A Ca antisite on the Zr site (Ca_Zr) in Ca2HfZrO6 (No. 14) was studied in r²SCAN with HSE06 band edges (remark: further charges may be stable), where its (1-/2-) defect level above the top of the valence band equals 1.36 eV and its (1-/2-) defect level below the bottom of the conduction band equals 4.49 eV. Within HSE06, a Dy dopant on a Sr site (Dy_Sr) in SrCuSbOSe2 (No. 11) (remark: 4f levels left out) is found to have a (1+/1-) defect level above the top of the valence band of 1.27 eV and a (1+/1-) defect level below the bottom of the conduction band of 0.59 eV. Within r²SCAN with HSE06 band edges, a N dopant on a Sn site (N_Sn) in antifluorite Mg2Sn is found to have a (1+/0) defect level above the top of the valence band of 0.06 eV and a (1+/0) defect level below the bottom of the conduction band of 0.14 eV. Within HSE06, a Cu vacancy defect (v_Cu) in Cu2CdGeTe3S (No. 8) is found to have a (0/1-) defect level above the top of the valence band of 0.03 eV and a (0/1-) defect level below the bottom of the conduction band of 0.73 eV.